Calculated properties

According to MACE-MPA-0 (machine-learned potential), PtCu2Al in Fm-3m (remark: doubtful: the cell is unstable against strain in DFT) has an elastic constant C11 of 132.9 GPa, an elastic constant C12 of 171.8 GPa and an elastic constant C44 of 84.02 GPa.

At the PET-OMAD-S (machine-learned potential) level, silver hydrogen fluoride (AgHF2) in R-3m (keeping the NaHF2 lattice) shows an elastic constant C11 of 53.54 GPa, an elastic constant C12 of 93.39 GPa, an elastic constant C13 of 105.6 GPa, an elastic constant C33 of 117.8 GPa and an elastic constant C44 of -17.47 GPa.

At the SevenNet-0 (machine-learned potential) level, B2 PdCu in Pm-3m shows an elastic constant C11 of 156.9 GPa, an elastic constant C12 of 159.2 GPa and an elastic constant C44 of 77.89 GPa.

According to rev-vdW-DF2, boron nitride (BN) in P-6m2 (biaxially strained by -2% in the (0001) plane) has an elastic constant C11 of 1003 GPa, an elastic constant C12 of 282.2 GPa, an elastic constant C13 of 10.78 GPa, an elastic constant C33 of 36.52 GPa and an elastic constant C44 of -6.20 GPa.